Calculated properties

According to DFT (PBEsol), SnGeCSi5 in Amm2 (remark: doubtful: the cell and its end members may not have kept one structure) has an energy of mixing from SnGe2Si5 and SnC2Si5 in the Amm2 structure of 143.5 meV/atom.